Q: What does hybrid DFT (HSE06) give for the Cu_i–Mg_Al center in corundum (aluminium oxide) (charge -1, spin 1/2, about C3 symmetry, nucleus: O with 3 Al at 1.79 to 1.85 Å and 1 Mg at 2.20 Å, 1.79 Å from the atom with the most spin, mean of 3 alike) (remark: this charge is never the stable one)?
A: The principal ¹⁷O hyperfine value (smallest in size) is -28.2 MHz, the principal ¹⁷O hyperfine value (middle in size) is -28.3 MHz, the principal ¹⁷O hyperfine value (largest in size) is -36.3 MHz and the core-polarization part of the isotropic ¹⁷O hyperfine coupling is 1.34 MHz.

Q: What does hybrid DFT (HSE06) give for Hg_Hf in monoclinic hafnium dioxide (space group P21/c) (charge -1, spin 1/2, about C1 symmetry, nucleus: O with 3 Hf at 2.05 to 2.14 Å, 2.67 Å from the atom with the most spin)?
A: The principal ¹⁷O hyperfine value (smallest in size) is 0.58 MHz, the principal ¹⁷O hyperfine value (middle in size) is 0.79 MHz, the principal ¹⁷O hyperfine value (largest in size) is -13.6 MHz and the core-polarization part of the isotropic ¹⁷O hyperfine coupling is 3.95 MHz.